Computed values

Formula & Space group & System & Method & Volume [Å³ per atom] \\
\hline
gold cobalt indium sulfide AuCo4InS8 & #216 & at 4 GPa & DFT (PBE) & 16.3 \\